Calculated properties

HSE06 predicts that F3 Pb1 Tl1 [R3m, #160] has a calculated smallest direct gap of 4.65 eV.
HSE06 gives Er1 O3 Sm1 [Pnma, #62] (remark: 4f levels left out) a calculated smallest direct gap of 6.32 eV and a calculated band gap including spin-orbit coupling of 6.29 eV.
HSE06 predicts that As3 Fe2 Nb1 Ni1 Ti2 [I-4m2, #119] has a calculated smallest direct gap of 1.82 eV.
HSE06 gives Cd4 S3 Se1 [I-42m, #121] a calculated smallest direct gap of 1.93 eV.
HSEsol predicts that Al1 Ga1 Si2 Tc2 [C2, #5] has a calculated smallest direct gap of 1.47 eV, a calculated band gap including spin-orbit coupling of 1.37 eV, a calculated density of 7.39 g/cc and an E_hull (compound itself excluded from the hull) of 86 meV/atom.
HSE06 predicts that Co1 Cu1 Hf2 Sn2 [P-4m2, #115] has a calculated smallest direct gap of 0.38 eV.
HSE06 predicts that ZnSn2O3 [Cmc21] has a calculated smallest direct gap of 3.11 eV, a calculated band gap including spin-orbit coupling of 2.81 eV, a calculated density of 5.42 g/cc and an E_hull (compound itself excluded from the hull) of 68 meV/atom.
HSE06 gives Tl3LaS3 [P21/m] a calculated smallest direct gap of 2.00 eV.
r²SCANh predicts that Ag2 Ga2 Ni1 Te5 [C2, #5] has a calculated smallest direct gap of 1.05 eV, a calculated density of 5.91 g/cc and an E_hull (compound itself excluded from the hull) of 36 meV/atom.
HSE06 gives Hf1 Mg1 N2 [I41/amd, #141] a calculated smallest direct gap of 1.78 eV.
r²SCANh gives Ag1 La1 O6 Ti2 [Cmmm, #65] a calculated smallest direct gap of 3.14 eV, a calculated band gap including spin-orbit coupling of 3.12 eV, a calculated density of 6.29 g/cc and an E_hull (compound itself excluded from the hull) of 1 meV/atom.
r²SCAN gives YTiTaO6 [P312] a calculated smallest direct gap of 3.89 eV.
r²SCAN predicts that Rh1 Sn1 Zr1 [Cm, #8] has a calculated smallest direct gap of 0.52 eV.
HSE06 predicts that BeB7As7Te [Pmm2] has a calculated smallest direct gap of 0.69 eV, a calculated density of 5.28 g/cc and an E_hull (compound itself excluded from the hull) of 123 meV/atom.
HSE06 predicts that ZnGa2As2S [Imm2] has a calculated smallest direct gap of 1.85 eV.
HSE06 predicts that B1 H6 P1 [R3, #146] has a calculated smallest direct gap of 7.26 eV.